Computed values

| crystal | space group | case | theory | remark | ΔE_sub [eV] |
|---|---|---|---|---|---|
| LaScBi2O6 | R3 | P substituting for O (site 2 of 2), 1 in 24 | r²SCAN | doubtful: two programs disagree under PBEsol | 5.2 |
| Nb6NiAu | Pm-3 | Co substituting for Ni, 1 in 4 | AM05 | doubtful: it includes the strain energy of another functional's geometry | 0.0 |
| WSi5C6 | P2 | N_C (next to 3 Si and 1 W), 1 out of 12 | r2SCAN+SOC | doubtful: it includes the strain energy of another functional's geometry | -0.5 |
| Sc4C3 | I-43d | Ag_Sc, 1 out of 16 | HSE06 | doubtful: it includes the strain energy of another functional's geometry | 4.8 |
| germanium disulfide | P4_2/nmc | Si_Ge, 1 out of 8 | rVV10 | - | -0.9 |
| RuO2 | Pa-3 | C substituting for O, 1 in 16 | r²SCAN | - | 4.6 |
| molybdenum(VI) dichloride dioxide | - | F_O (site 2 of 2) in a sheet, 1 out of 8 | N12 | doubtful: it includes the strain energy of another functional's geometry | -0.8 |
| ordered LaGa0.5Al2.5 | Amm2 | Si_Ga, 1 out of 4 | r²SCAN | doubtful | 0.1 |
| Cd3Zn2S5 | Cm | Ga substituting for Cd (site 2 of 3), 1 in 9 | GGA-PBEsol | doubtful | 0.7 |
| SiBiTe3 | - | Ge_Bi in a sheet, 1 out of 6 | PET-OMat-S+D3(BJ) (machine-learned potential) | - | 0.5 |
| Ag3NbS4 | P-43m | Cd_Ag, 1 out of 12 | r2SCAN+D3(BJ)-ATM | - | 0.4 |
| PtSi2 | Fm-3m | Zn_Pt, 1 out of 16 | LDA | doubtful: it includes the strain energy of another functional's geometry | 3.4 |
| Zr2TiIn | P4/mmm | Ta_Zr, 1 out of 16 | PET-MAD-S 1.6 (machine-learned potential) | - | 0.5 |
| RhPd6Ni | P4/mmm | Co_Rh, 1 out of 4 | MACE-MPA-0 (machine-learned potential) | - | -0.1 |
| A15 Nb3Pt | - | Cr_Nb, 1 out of 24 | LDA | doubtful: it includes the strain energy of another functional's geometry | 1.0 |
| Ca2LaCu4Si4 | C2/m | Ag substituting for Cu (3-fold site), 1 in 12 | MACE-MPA-0 (machine-learned potential) | - | 0.3 |